DFT results

ωB97X-D3(BJ) run on gaseous SbCl2(NEt2)⁺, doublet, cation of: dichloro(diethylamido)antimony (remark: the ion is at best metastable) finished: max. Hirshfeld spin on any one Cl atom = 0.03, Hirshfeld α − β electron population on the N(CH₂CH₃)₂ ligand = 0.96